First-principles data

Within r2SCAN, Cu3 Se1 Te3 V1 in R3m is found to have a density of 5.56 g/cm³, a decomposition energy ΔEd (compound minus competing phases) of 495 meV atom⁻¹, an energy of cohesion of 3.09 eV per atom and a DOS at EF of 0.10 per eV per atom.

Within r2SCAN+rVV10, Hf1 Mg4 N8 Ti3 in C2/m is found to have a density of 5.47 g/cm³, a decomposition energy ΔEd (compound minus competing phases) of 20 meV atom⁻¹ and an energy of cohesion of 5.83 eV per atom.

Within r2SCAN+rVV10, Rb5Gd2Sc3O10 in Cmcm is found to have a density of 5.51 g/cm³, a decomposition energy ΔEd (compound minus competing phases) of 25 meV atom⁻¹ and an energy of cohesion of 5.64 eV per atom.

Within r2SCAN, B5 Hf2 Pb1 Zr1 in P-6m2 is found to have a density of 10.39 g/cm³, a decomposition energy ΔEd (compound minus competing phases) of 44 meV atom⁻¹, an energy of cohesion of 6.69 eV per atom and a DOS at EF of 0.23 per eV per atom.

Within r2SCAN, Cl2 N2 Na1 Zr2 in R-3m is found to have a density of 4.20 g/cm³, a decomposition energy ΔEd (compound minus competing phases) of 180 meV atom⁻¹, an energy of cohesion of 5.41 eV per atom and a DOS at EF of 0.35 per eV per atom.

Within r2SCAN, NaSc2SnO2 in P-3m1 is found to have a density of 4.73 g/cm³, an energy of cohesion of 5.15 eV per atom and a DOS at EF of 0.392 per eV per atom.

Within r2SCAN+rVV10, La4 Rb1 S2 Sb3 in R3m is found to have a density of 5.32 g/cm³, a decomposition energy ΔEd (compound minus competing phases) of 43 meV atom⁻¹ and an energy of cohesion of 4.97 eV per atom.

KWO3 in Pm-3m was studied in r2SCAN+rVV10, where its density equals 7.50 g/cm³, its decomposition energy ΔEd (compound minus competing phases) equals -23 meV atom⁻¹, its energy of cohesion equals 5.96 eV per atom and its DOS at EF equals 0.19 per eV per atom.

Mo2 O8 Rb3 in C2/m was studied in r2SCAN+U, where its density equals 3.86 g/cm³ and its decomposition energy ΔEd (compound minus competing phases) equals 83 meV atom⁻¹.

As1 Cd1 Rb1 in P213 was studied in r2SCAN, where its density equals 4.69 g/cm³ and its energy of cohesion equals 2.05 eV per atom.

Ba4 F20 Mo5 O10 Pb1 in P1 was studied in r2SCAN, where its density equals 5.07 g/cm³, its decomposition energy ΔEd (compound minus competing phases) equals 0 meV atom⁻¹ and its energy of cohesion equals 5.13 eV per atom.

Within r2SCAN, B1 Fe3 Mn3 P1 Si1 in P-6 is found to have a density of 6.72 g/cm³, a decomposition energy ΔEd (compound minus competing phases) of 26 meV atom⁻¹, an energy of cohesion of 4.60 eV per atom and a DOS at EF of 0.43 per eV per atom.

Ru8 Sn2 Ta3 Ti3 in Pm-3m was studied in r2SCAN+rVV10, where its density equals 11.81 g/cm³, its decomposition energy ΔEd (compound minus competing phases) equals 82 meV atom⁻¹, its energy of cohesion equals 6.78 eV per atom and its DOS at EF equals 0.86 per eV per atom.

Mg2 O4 Sn1 in R3m (spin polarization neglected) was studied in r2SCAN, where its density equals 4.84 g/cm³ and its energy of cohesion equals 5.00 eV per atom. In the lab, Mg2 O4 Sn1 (spinel, Fd-3m) shows a density of 4.864 g/cm³ (X-ray density).

Within r2SCAN+rVV10, Ag2AlBSe4 in I-4 is found to have a density of 5.48 g/cm³, a decomposition energy ΔEd (compound minus competing phases) of 33 meV atom⁻¹ and an energy of cohesion of 3.80 eV per atom.

As2 Be2 Mn1 in P-3m1 was studied in r2SCAN, where its density equals 4.74 g/cm³, its decomposition energy ΔEd (compound minus competing phases) equals 20 meV atom⁻¹ and its energy of cohesion equals 3.57 eV per atom.

Rh1 Te16 Zn15 in I-42m was studied in r2SCAN+rVV10, where its density equals 5.81 g/cm³ and its energy of cohesion equals 2.68 eV per atom.

SbO(SO4)F in P21/c was studied in r2SCAN+rVV10, where its density equals 3.97 g/cm³, its decomposition energy ΔEd (compound minus competing phases) equals -44 meV atom⁻¹ and its energy of cohesion equals 4.16 eV per atom.

Within HSEsol, BeIn15As15Se in R3m is found to have a density of 5.67 g/cm³ and a decomposition energy ΔEd (compound minus competing phases) of 27 meV atom⁻¹.

Cs2SiSe3 in C2/m was studied in r2SCAN+rVV10, where its density equals 4.06 g/cm³, its decomposition energy ΔEd (compound minus competing phases) equals -34 meV atom⁻¹ and its energy of cohesion equals 3.60 eV per atom.

Sc3PdCu in P4/nmm was studied in r2SCAN, where its density equals 5.34 g/cm³, its decomposition energy ΔEd (compound minus competing phases) equals 53 meV atom⁻¹, its energy of cohesion equals 4.46 eV per atom and its DOS at EF equals 0.73 per eV per atom.

Within r2SCAN+rVV10, Cd7Te6S in R3m is found to have a density of 5.67 g/cm³ and an energy of cohesion of 2.49 eV per atom.

Mg15Ti16OsO48 in R3 was studied in r2SCAN, where its density equals 4.25 g/cm³, its decomposition energy ΔEd (compound minus competing phases) equals 44 meV atom⁻¹ and its energy of cohesion equals 6.20 eV per atom.

Al1 As1 F4 Hg3 S1 in P3m1 was studied in r2SCAN+rVV10, where its density equals 7.19 g/cm³, its decomposition energy ΔEd (compound minus competing phases) equals 52 meV atom⁻¹ and its energy of cohesion equals 3.43 eV per atom.